{"formula": "LaCuSb2", "sg": "P4/nmm", "xc": "PBEsol", "formation energy [eV/atom]": -0.76}
{"formula": "Hf2Nb4C5", "sg": "C2", "xc": "PBEsol", "formation energy [eV/atom]": -0.85}
{"formula": "PbCdTe2", "sg": "R-3m", "xc": "PET-OMAD-S (machine-learned potential)", "formation energy [eV/atom]": -0.32}
{"formula": "TaSnSe4", "sg": "P2/m", "case": "free-standing 2D crystal, 1-layer", "xc": "PET-OMAD-S (machine-learned potential)", "remark": "doubtful: it includes the strain energy of another functional's geometry", "formation energy [eV/atom]": -0.53}